{"formula": "Bi2O2Se", "sg": "I4/mmm", "case": "(001) surface, anti-ThCr2Si2-type structure, 18.4 Å slab, with a stepped cut in a cell of 3.89 × 7.79 Å, for the outermost Se atom", "xc": "DFT-r2SCAN", "remark": "the clean faces are a reconstruction, which may need heat to form; may depend on the slab's thickness", "Bader charge [e]": -0.87, "shortest Se-Bi distance [Å]": 2.805}
{"formula": "cubic SrO", "sg": "Fm-3m", "case": "(210) face, 16.2 Å thick slab, stepped cut, 5.16 × 11.54 Å surface cell, topmost Sr atom", "xc": "DFT-r2SCAN", "remark": "may depend on the slab's thickness", "Bader charge [e]": 1.54, "shortest Sr-O distance [Å]": 2.418}
{"formula": "cubic PbSe", "sg": "Fm-3m", "case": "(111) face, Se atom 1.45 Å beneath the outermost atom of a slab with a stepped cut, thickness 17.8 Å, in-plane cell 4.37 Å × 7.57 Å", "xc": "DFT-r2SCAN", "remark": "may depend on the slab's thickness", "Bader charge [e]": -0.87, "shortest Se-Pb distance [Å]": 2.745}
{"formula": "cubic AlN", "sg": "F-43m", "case": "(111) face, 20.2 Å thick slab, stepped cut, 6.18 × 6.18 Å surface cell, γ = 60°, Al atom 2.41 Å below the topmost atom on one of the two faces", "xc": "DFT-r2SCAN", "remark": "may depend on the slab's thickness", "Bader charge [e]": 2.40, "shortest Al-N distance [Å]": 1.81}
{"formula": "cubic VC", "sg": "Fm-3m", "case": "(110) face, V atom 0.21 Å beneath the outermost atom of a slab with a stepped cut, thickness 16.1 Å, in-plane cell 4.14 Å × 5.86 Å", "xc": "DFT-r2SCAN", "remark": "r2SCAN probably overstates the clean faces' magnetism; the slab has begun to turn into another phase", "Bader charge [e]": 1.52, "shortest V-C distance [Å]": 1.869}
{"formula": "BN", "sg": "F-43m", "case": "(110) surface, 19.1 Å slab, cut between atomic planes 1.28 Å apart, with B and N outermost on both sides, reconstructed in a cell of 2.55 × 7.22 Å, for the outermost N atom", "xc": "DFT-r2SCAN", "Bader charge [e]": -2.26, "shortest N-B distance [Å]": 1.456}